Within MACE-MPA-0 (machine-learned potential), In4CuAg (P4/mmm) is found to have a shear modulus (VRH average) of 16.34 GPa, an aggregate Young's modulus Y (VRH) of 44.13 GPa, a C11 of 72.12 GPa, a C12 of 38.20 GPa, a C13 of 38.89 GPa and a C33 of 66.14 GPa.
BaPtTe (I41md) was studied in PET-OMat-S (machine-learned potential), where its shear modulus (VRH average) equals 22.80 GPa, its aggregate Young's modulus Y (VRH) equals 60.25 GPa, its C11 equals 85.31 GPa, its C12 equals 31.31 GPa, its C13 equals 41.87 GPa and its C33 equals 112.6 GPa.
SiGe3O8 (C2) was studied in DFT-r2SCAN, where its shear modulus (VRH average) equals 28.15 GPa, its aggregate Young's modulus Y (VRH) equals 56.81 GPa, its max. Γ phonon freq. (computed cell) equals 1071 cm-1, its E_mix (ref. SiO2 and GeO2, both P41212) equals 6.821 meV/atom, its polycrystalline Poisson's ratio ν (Hill average) equals 0.009 and its aggregate compressional wave velocity VP equals 3.993 km s⁻¹.
YInSc2N4 (Cmmm) was studied in PET-OMat-S (machine-learned potential), where its shear modulus (VRH average) equals 107.9 GPa, its aggregate Young's modulus Y (VRH) equals 266.4 GPa, its polycrystalline Poisson's ratio ν (Hill average) equals 0.235, its aggregate compressional wave velocity VP equals 7.393 km s⁻¹, its vt (polycrystal) equals 4.351 km s⁻¹ and its Debye temperature from elastic constants equals 614.7 K.
Zn2Pb2SeSTe2 (Pm) was studied in PET-MAD-S 1.6 (machine-learned potential), where its shear modulus (VRH average) equals 17.81 GPa, its aggregate Young's modulus Y (VRH) equals 46.02 GPa, its polycrystalline Poisson's ratio ν (Hill average) equals 0.291, its aggregate compressional wave velocity VP equals 3.043 km s⁻¹, its vt (polycrystal) equals 1.651 km s⁻¹ and its Debye temperature from elastic constants equals 178.6 K.
Within PET-MAD-S 1.6 (machine-learned potential), Sn4Ru3IrLa2Ca2 (Fmm2) is found to have a shear modulus (VRH average) of 29.23 GPa, an aggregate Young's modulus Y (VRH) of 75.57 GPa, a max. Γ phonon freq. (computed cell) of 211.0 cm-1, an E_mix (ref. CaLaRu2Sn2 and CaLaIr2Sn2, both P4mm) of -11.26 meV/atom, a polycrystalline Poisson's ratio ν (Hill average) of 0.292 and an aggregate compressional wave velocity VP of 3.640 km s⁻¹.
Within PET-OMat-S (machine-learned potential), PtPdIr8 (P4/m) is found to have a shear modulus (VRH average) of 163.0 GPa, an aggregate Young's modulus Y (VRH) of 414.7 GPa, a max. Γ phonon freq. (computed cell) of 195.0 cm-1, an E_mix (ref. Ir4Pt and Ir4Pd, both I4/m) of -0.668 meV/atom, a polycrystalline Poisson's ratio ν (Hill average) of 0.272 and an aggregate compressional wave velocity VP of 5.000 km s⁻¹.
Ga2CuAuO4 (P-6m2) was studied in PET-MAD-S 1.6 (machine-learned potential), where its shear modulus (VRH average) equals 61.99 GPa, its aggregate Young's modulus Y (VRH) equals 165.4 GPa, its C11 equals 250.0 GPa, its C12 equals 96.10 GPa, its C13 equals 101.8 GPa and its C33 equals 441.8 GPa.
Within PET-MAD-S 1.6+D3(BJ) (machine-learned potential), HgNa2Rb2P2 (R-3m) is found to have a shear modulus (VRH average) of 5.41 GPa, an aggregate Young's modulus Y (VRH) of 14.84 GPa, a C11 of 32.20 GPa, a C12 of 10.12 GPa, a C13 of 12.60 GPa and a C33 of 42.12 GPa.
Sn4TeSeS6 (R3m) was studied in PET-OMAD-S (machine-learned potential), where its shear modulus (VRH average) equals 24.52 GPa, its aggregate Young's modulus Y (VRH) equals 60.15 GPa, its max. Γ phonon freq. (computed cell) equals 295.7 cm-1, its E_mix (ref. Sn2SeS3 and Sn2TeS3, both R-3m) equals 1.620 meV/atom, its polycrystalline Poisson's ratio ν (Hill average) equals 0.227 and its aggregate compressional wave velocity VP equals 3.741 km s⁻¹.
CdMgSi2Sb3As (P1) was studied in Hartree-Fock, where its shear modulus (VRH average) equals 35.26 GPa, its aggregate Young's modulus Y (VRH) equals 87.42 GPa, its max. Γ phonon freq. (computed cell) equals 390.4 cm-1, its E_mix (ref. MgCdSi2As4 and MgCdSi2Sb4, both I-4) equals 17.73 meV/atom, its polycrystalline Poisson's ratio ν (Hill average) equals 0.240 and its aggregate compressional wave velocity VP equals 4.830 km s⁻¹.
Within BEEF-vdW, In4Sb3P (Cm) is found to have a shear modulus (VRH average) of 19.16 GPa, an aggregate Young's modulus Y (VRH) of 49.07 GPa, a polycrystalline Poisson's ratio ν (Hill average) of 0.280, an empirically predicted hardness HV of 2.893 GPa, an aggregate compressional wave velocity VP of 3.497 km s⁻¹ and a vt (polycrystal) of 1.932 km s⁻¹.
Within MACE-MPA-0 (machine-learned potential), ZnPtSr2N (P4/mmm) is found to have a shear modulus (VRH average) of 23.91 GPa, an aggregate Young's modulus Y (VRH) of 61.53 GPa, a C11 of 72.90 GPa, a C12 of 10.53 GPa, a C13 of 38.49 GPa and a C33 of 169.9 GPa.
Within PET-OMAD-S (machine-learned potential), ZnPbSSe (P3m1) is found to have a shear modulus (VRH average) of 22.39 GPa, an aggregate Young's modulus Y (VRH) of 58.42 GPa, a C11 of 84.68 GPa, a C12 of 32.00 GPa, a C13 of 34.82 GPa and a C33 of 76.47 GPa.
Within SevenNet-0 (machine-learned potential), Sr2CaAg (P4mm) is found to have a shear modulus (VRH average) of 8.50 GPa, an aggregate Young's modulus Y (VRH) of 22.34 GPa, a C11 of 34.48 GPa, a C12 of 9.88 GPa, a C13 of 14.47 GPa and a C33 of 33.34 GPa.
Pb2GeS2Se (I4/mmm) was studied in PET-MAD-S 1.6 (machine-learned potential), where its shear modulus (VRH average) equals 25.87 GPa, its aggregate Young's modulus Y (VRH) equals 67.23 GPa, its C11 equals 97.14 GPa, its C12 equals 57.14 GPa, its C13 equals 17.85 GPa and its C33 equals 123.3 GPa.
TiTlCsCl5Br (Imm2) was studied in SevenNet-0 (machine-learned potential), where its shear modulus (VRH average) equals 2.78 GPa, its aggregate Young's modulus Y (VRH) equals 7.50 GPa, its polycrystalline Poisson's ratio ν (Hill average) equals 0.350, its aggregate compressional wave velocity VP equals 1.819 km s⁻¹, its vt (polycrystal) equals 0.874 km s⁻¹ and its Debye temperature from elastic constants equals 91.60 K.
Hg7Se6Te (R3m) was studied in Stillinger-Weber (force field), where its shear modulus (VRH average) equals 17.45 GPa, its aggregate Young's modulus Y (VRH) equals 46.82 GPa, its C11 equals 73.56 GPa, its C12 equals 37.54 GPa, its C13 equals 35.63 GPa and its C33 equals 79.12 GPa.
Within DFT-PBEsol, Cs4FrHBr4 (I4/m) is found to have a shear modulus (VRH average) of 5.70 GPa, an aggregate Young's modulus Y (VRH) of 14.56 GPa, a C11 of 23.35 GPa, a C12 of 5.92 GPa, a C13 of 2.83 GPa and a C33 of 28.33 GPa.
Ga2Al2Cr (Fmmm) was studied in DFT-PBEsol, where its shear modulus (VRH average) equals 71.67 GPa, its aggregate Young's modulus Y (VRH) equals 172.6 GPa, its max. Γ phonon freq. (computed cell) equals 432.5 cm-1, its polycrystalline Poisson's ratio ν (Hill average) equals 0.204, its aggregate compressional wave velocity VP equals 6.454 km s⁻¹ and its vt (polycrystal) equals 3.934 km s⁻¹.
Within PET-OMAD-S (machine-learned potential), GeSi7 (Cmm2) is found to have a shear modulus (VRH average) of 35.93 GPa, an aggregate Young's modulus Y (VRH) of 93.64 GPa, a polycrystalline Poisson's ratio ν (Hill average) of 0.303, an empirically predicted hardness HV of 5.425 GPa, an aggregate compressional wave velocity VP of 6.985 km s⁻¹ and a vt (polycrystal) of 3.713 km s⁻¹.
Within PET-OMAD-S (machine-learned potential), GaTi3N4 (Pm-3m) is found to have a shear modulus (VRH average) of 181.9 GPa, an aggregate Young's modulus Y (VRH) of 457.2 GPa, a max. Γ phonon freq. (computed cell) of 601.8 cm-1, an E_mix (ref. GaN and TiN, both Fm-3m) of 92.67 meV/atom, a polycrystalline Poisson's ratio ν (Hill average) of 0.256 and an aggregate compressional wave velocity VP of 9.644 km s⁻¹.
NiPt2Mo (P4/mmm) was studied in SevenNet-l3i5 (machine-learned potential), where its shear modulus (VRH average) equals 75.77 GPa, its aggregate Young's modulus Y (VRH) equals 202.0 GPa, its C11 equals 338.9 GPa, its C12 equals 117.5 GPa, its C13 equals 170.4 GPa and its C33 equals 232.1 GPa.
Within SevenNet-0+D3(BJ) (machine-learned potential), Ti2S4Br3Cl (P1) is found to have a shear modulus (VRH average) of 9.18 GPa, an aggregate Young's modulus Y (VRH) of 24.05 GPa and a polycrystalline Poisson's ratio ν (Hill average) of 0.310.
AlSc2N3 (P-3m1) was studied in DFT-PBEsol, where its shear modulus (VRH average) equals 156.9 GPa, its aggregate Young's modulus Y (VRH) equals 381.9 GPa, its C11 equals 450.1 GPa, its C12 equals 125.3 GPa and its C13 equals 98.17 GPa.
Hg2Mg2CsAs3 (Pmmm) was studied in DFT-PBEsol, where its shear modulus (VRH average) equals 17.30 GPa, its aggregate Young's modulus Y (VRH) equals 43.57 GPa, its polycrystalline Poisson's ratio ν (Hill average) equals 0.260, its aggregate compressional wave velocity VP equals 2.900 km s⁻¹, its vt (polycrystal) equals 1.653 km s⁻¹ and its Debye temperature from elastic constants equals 183.5 K.
SnGaMg5 (P4/mmm) was studied in PET-OMAD-S (machine-learned potential), where its shear modulus (VRH average) equals 16.19 GPa, its aggregate Young's modulus Y (VRH) equals 42.97 GPa, its C11 equals 70.81 GPa, its C12 equals 19.13 GPa, its C13 equals 34.42 GPa and its C33 equals 54.87 GPa.
Within PET-MAD-S 1.6 (machine-learned potential), CaScS2 (P4/mmm) is found to have a shear modulus (VRH average) of 48.35 GPa, an aggregate Young's modulus Y (VRH) of 119.7 GPa, a C11 of 134.1 GPa, a C12 of 72.37 GPa, a C13 of 24.39 GPa and a C33 of 175.9 GPa.
HgMgTe2 (P3m1) was studied in PET-MAD-S 1.6 (machine-learned potential), where its shear modulus (VRH average) equals 13.77 GPa, its aggregate Young's modulus Y (VRH) equals 36.79 GPa, its C11 equals 57.42 GPa, its C12 equals 30.83 GPa, its C13 equals 23.37 GPa and its C33 equals 65.28 GPa.
Within PET-OMat-S (machine-learned potential), Co4Ti3Al (Im-3m) is found to have a shear modulus (VRH average) of 83.28 GPa, an aggregate Young's modulus Y (VRH) of 213.3 GPa, a C11 of 279.2 GPa, a C12 of 103.6 GPa, a C44 of 80.40 GPa and a polycrystalline Poisson's ratio ν (Hill average) of 0.281.
Within PET-OMAD-S (machine-learned potential), NbTa2AsB2 (Amm2) (remark: doubtful: the cell is unstable against strain in DFT) is found to have a shear modulus (VRH average) of 74.19 GPa, an aggregate Young's modulus Y (VRH) of 198.1 GPa, a polycrystalline Poisson's ratio ν (Hill average) of 0.335, an aggregate compressional wave velocity VP of 5.250 km s⁻¹, a vt (polycrystal) of 2.618 km s⁻¹ and a Debye temperature from elastic constants of 362.0 K.
Within MACE-MPA-0 (machine-learned potential), Ti4N2PAs (P-6m2) is found to have a shear modulus (VRH average) of 114.2 GPa, an aggregate Young's modulus Y (VRH) of 290.4 GPa, a C11 of 333.6 GPa, a C12 of 139.9 GPa, a C13 of 162.5 GPa and a C33 of 308.9 GPa.